- TiNb2Al [P4/mmm]: r2SCAN meta-GGA calculated energy band gap 0.0 eV
- CeAc2UO8 [P2/m]: HSE06 hybrid DFT calculated energy band gap 3.1 eV
- NbOF3 [P-421m]: HSE06 hybrid DFT calculated energy band gap 5.5 eV
- C10H10N4 [P-1]: HSE06 hybrid DFT calculated energy band gap 3.4 eV